Calculated properties

According to ωB97M-V/SMD//B3LYP-D4, the first transition state in the aqueous cleavage of the Si-Si bond of Si(OH)3-SiH2PH2 (a cluster model of phosphorus-doped silicon) by HF (3 further explicit waters, etchant at 1 mol/L, associative path; at this point: Si-F forms) has a Wiberg index of the scissile Si–Si bond to the leaving group of 0.88, an IAO atomic charge at the Si centre of 1.54 e, an intrinsic atomic orbital (IAO) charge of the departing silicon of 0.31 e and a Si-F Wiberg bond order (forming bond) of 0.20.